BiTeBr (P3m1) by HSE06 with spin-orbit coupling -> Rashba spin-orbit coupling parameter at the bottom of the conduction band in HSE06 2.32 eV Å, uniaxial spin fraction at the CB edge (HSE06) 50 %, HSE06-calculated overall uniaxial share of spin polarisation at the conduction band edge 50 %, valley splitting at the valence band maximum (HSE06) 0.000 meV, difference between the minimum direct gap and the fundamental gap (HSE06+SOC) 0.02 eV
CsLiHgCl4 (I-4, tetragonal) by HSE06 with spin-orbit coupling -> Rashba spin-orbit coupling parameter at the bottom of the conduction band in HSE06 0.01 eV Å, valley splitting at the valence band maximum (HSE06) 0.000 meV, difference between the minimum direct gap and the fundamental gap (HSE06+SOC) 0.00 eV